[RPBE on rescaled r2SCAN geometries] Cu (space group Fm3̄m), substitutional-interstitial Mn-C pair (Mn on the Cu site), supercell size: 108 sites (remark: not checked against measurements; only an order of magnitude, with no vibrational entropy): log₁₀ Keq for the pairing reaction X + Y ⇌ XY at 100 °C (dilute limit, concentrations normalized per host atom) = 8.2, log₁₀ Keq for the pairing reaction X + Y ⇌ XY at 400 °C (dilute limit, concentrations normalized per host atom) = 4.9